- α-cristobalite SiO<sub>2</sub>(101) surface with 4.9 single silanol groups per nm², Mg atom (in H2MgN; bonded to N, and to 2 O of the surface) of the adsorbed product of the step O-Mg(C5H5)* + NH3 → O-Mg(NH2)* + CpH (earlier: MgCp2 binds at O-H and loses Cp as CpH), adsorbed at an areal density of 0.61/nm²: r2SCAN+rVV10 (remark: the product may have lower forms) d_Mg-N 1.90 Å, minimum adsorbate–substrate bond length d(Mg–O) 1.88 Å, length of the longest bond from magnesium to surface oxygen 2.06 Å, vertical position with respect to the top non-H surface atom prior to adsorption 0.9 Å